Computed values

Formula	Symmetry	Theory	Result
triclinic C20H18CoN6O10	P-1	r2SCAN+rVV10	energy above hull 166 meV/atom; cohesive energy 5.14 eV/atom; density 1.82 g/cm³
orthorhombic CeYTe6	Amm2	r2SCAN+rVV10	states at the Fermi level per eV per atom of its element (Ce 5d) 0.052; states at the Fermi level per eV per atom of its element (Ce 4f) 1.23; states at the Fermi level per eV per atom of its element (Y 4d) 0.030; states at the Fermi level per eV per atom of its element (Te 5s) 0.014; states at the Fermi level per eV per atom of its element (Te 5p) 0.19